Calculated properties

A dilute solid solution of sulfur in bct indium metal was studied in DFT-r2SCAN (remark: it replaces In), where its heat of solution from its element equals -0.09 eV, its heat of solution at saturation equals 1.32 eV and its change of volume equals -1.4 Å³ per solute atom.
Within DFT-r2SCAN, a dilute solid solution of phosphorus in AlCo$_{2}$Si$_{2}$ (space group P$\bar{3}$m1, #164) (remark: it replaces Al; with a chemical potential of -0.3 eV for the replaced atom) is found to have a heat of solution from its element of 0.03 eV.
A dilute solid solution of gold in PdYb$_{3}$ (space group Pnma, #62) was studied in DFT-r2SCAN (remark: it replaces Pd; with a chemical potential of -2.06 eV for the replaced atom), where its heat of solution from its element equals -2.22 eV.
A dilute Al solute in rock-salt NbC (space group Fm-3m) was studied in DFT-r2SCAN (remark: it replaces Nb; with a chemical potential of -1.29 eV for the replaced atom), where its heat of solution from its element equals 0.45 eV.
A dilute As solute in Ni2P (space group P-62m) was studied in DFT-r2SCAN (remark: it replaces P; with a chemical potential of -0.6 eV for the replaced atom), where its heat of solution from its element equals 0.15 eV.
A dilute Co solute in NaLuPd6O8 (space group Pm-3) was studied in DFT-r2SCAN (remark: it replaces Lu; with a chemical potential of -8.29 eV for the replaced atom), where its heat of solution from its element equals -0.93 eV.
A dilute solid solution of bismuth in Mo$_{2}$C (molybdenum hemicarbide) (space group P$\bar{3}$1m, #162) was studied in DFT-r2SCAN (remark: it replaces Mo; with a chemical potential of -0.02 eV for the replaced atom), where its heat of solution from its element equals 4.98 eV.
Within DFT-r2SCAN, a dilute solid solution of tin in TaN (tantalum mononitride) (space group P$\bar{6}$2m, #189) (remark: it replaces Ta; with a chemical potential of -1.69 eV for the replaced atom) is found to have a heat of solution from its element of 2.81 eV.